orthorhombic V2B3 (010)/rock-salt NaH (100) junction by r2SCAN+rVV10 -> smallest cross-interface atomic separation 1.82 Å, interface dipole potential step ΔV 2.68 eV
MAX-phase Ti2AlN (0001)/tetragonal Dy2O2Te (103) junction by r2SCAN+rVV10 -> smallest cross-interface atomic separation 2.11 Å, interface dipole potential step ΔV 2.00 eV
tetragonal FePt (001)/β-ThCl4 (001) junction by r2SCAN+rVV10 -> smallest cross-interface atomic separation 2.44 Å, interface dipole potential step ΔV 0.33 eV
monoclinic Ir4Si5 (001)/tetragonal ZnGeAs2 (100) junction by r2SCAN+rVV10 -> smallest cross-interface atomic separation 2.40 Å, interface dipole potential step ΔV 0.59 eV
P4/mmm TiAl(101) on Fm-3m K2O(111) by r2SCAN+rVV10 -> smallest cross-interface atomic separation 3.42 Å, interface dipole potential step ΔV 2.33 eV
cubic TiW (100) [bcc (100)]/hexagonal AlN (10-10) junction by r2SCAN+rVV10 -> smallest cross-interface atomic separation 2.19 Å, interface dipole potential step ΔV 0.55 eV
Pnma LaYO3(001) on Fd-3m C(110) by r2SCAN+rVV10 -> smallest cross-interface atomic separation 1.42 Å
P63/mmc Ti2AlN(0001) on P-4m2 InGaP2(100) [zincblende (110)] by r2SCAN+rVV10 -> smallest cross-interface atomic separation 2.35 Å, interface dipole potential step ΔV 0.26 eV
tetragonal TiAl3 (001)/cubic Si (100) junction by r2SCAN+rVV10 -> smallest cross-interface atomic separation 2.56 Å, interface dipole potential step ΔV -0.48 eV
hexagonal MnSb (10-10)/tetragonal AlInP2 (100) [zincblende (110)] junction by r2SCAN+rVV10 -> smallest cross-interface atomic separation 2.55 Å, interface dipole potential step ΔV -0.07 eV
rhombohedral Ni3Se2 (10-11)/cubic Ar (100) junction by r2SCAN+rVV10 -> smallest cross-interface atomic separation 3.31 Å, interface dipole potential step ΔV 0.28 eV
orthorhombic Sc2Te3 (001)/tetragonal Pb2ZrTiO6 (100) [perovskite (110)] junction by r2SCAN+rVV10 -> smallest cross-interface atomic separation 1.91 Å
CsCl-type HoHg (111)/tetragonal HgI2 (001) junction by r2SCAN+rVV10 -> smallest cross-interface atomic separation 2.91 Å, interface dipole potential step ΔV -1.87 eV
Fm-3m Pd(111) on P-3m1 CaZn2P2(0001) by r2SCAN+rVV10 -> smallest cross-interface atomic separation 2.41 Å, interface dipole potential step ΔV 1.25 eV
Fm-3m CoSi2(110) on Pca21 ZrO2(110) by r2SCAN+rVV10 -> smallest cross-interface atomic separation 1.71 Å, interface dipole potential step ΔV 2.02 eV
Fm-3m TbTe(100) on P21/c La2SiO5(010) by r2SCAN+rVV10 -> smallest cross-interface atomic separation 2.13 Å, interface dipole potential step ΔV 1.71 eV
Fm-3m CoSi2(110) on F-43m YNiSb(110) by r2SCAN+rVV10 -> smallest cross-interface atomic separation 2.18 Å, interface dipole potential step ΔV 1.58 eV
oP10-CrB4 (001)/cubic GaSb (110) junction by r2SCAN+rVV10 -> smallest cross-interface atomic separation 2.12 Å, interface dipole potential step ΔV 0.33 eV
Pm-3m Ti3AlN(111) on P-3m1 HfS2(0001) by r2SCAN+rVV10 -> smallest cross-interface atomic separation 2.35 Å, interface dipole potential step ΔV -0.67 eV
I4/mmm TiAl3(112) on P41212 SiO2(101) by r2SCAN+rVV10 -> smallest cross-interface atomic separation 1.94 Å
chalcopyrite MgGeAs2 (101)/chalcopyrite MgGeP2 (101) junction, fit 2 by r2SCAN+rVV10 -> min. cross-interface atomic distance 2.47 Å
hexagonal Hf5Al3N (0001)/cubic GeTe (111) junction by r2SCAN+rVV10 -> smallest cross-interface atomic separation 2.51 Å, interface dipole potential step ΔV -0.92 eV
hexagonal NbSi2 (0001)/hexagonal SrCuAs (0001) junction by r2SCAN+rVV10 -> smallest cross-interface atomic separation 3.02 Å, interface dipole potential step ΔV 1.87 eV
Cu3Au-type PaIr3 (100)/L-Mg2NF (001) junction by r2SCAN+rVV10 -> smallest cross-interface atomic separation 2.15 Å, interface dipole potential step ΔV 1.76 eV
fcc Th (100)/tetragonal HgI2 (001) junction by r2SCAN+rVV10 -> smallest cross-interface atomic separation 3.25 Å, interface dipole potential step ΔV -0.83 eV
cubic ScPd3 (110)/cubic Rb3AuO (110) junction by r2SCAN+rVV10 -> smallest cross-interface atomic separation 1.88 Å, interface dipole potential step ΔV 3.00 eV
B2 YAg (110)/tetragonal GeO2 (110) junction by r2SCAN+rVV10 -> smallest cross-interface atomic separation 2.24 Å, interface dipole potential step ΔV -2.36 eV
β-W (111)/rhombohedral Sb2Te3 (0001) junction by r2SCAN+rVV10 -> smallest cross-interface atomic separation 2.77 Å, interface dipole potential step ΔV -0.26 eV
tetragonal MnGa (101)/monoclinic CaGa4O7 (100) junction by r2SCAN+rVV10 -> smallest cross-interface atomic separation 1.92 Å, interface dipole potential step ΔV -0.61 eV
rock-salt LuN (100)/rhombohedral LaAlO3 (01-12) junction by r2SCAN+rVV10 -> smallest cross-interface atomic separation 2.16 Å
orthorhombic NbB (010)/rhombohedral RbLuS2 (0001) junction by r2SCAN+rVV10 -> smallest cross-interface atomic separation 4.02 Å, interface dipole potential step ΔV 2.35 eV
R-3 Pd20Te7(10-11) on Cmcm Ta3N5(001) by r2SCAN+rVV10 -> smallest cross-interface atomic separation 2.11 Å, interface dipole potential step ΔV 0.91 eV